Computed values

1. α-Al2O3 (space group R-3c), Cd on Al's site, charge +1, spin 1, about C3 symmetry: PBEsol on HSE06 geometries total spin-up minus spin-down population of the Al atoms -0.01 electrons, total spin-up minus spin-down population of the Cd atoms 0.25 electrons, total spin-up minus spin-down population of the O atoms 1.76 electrons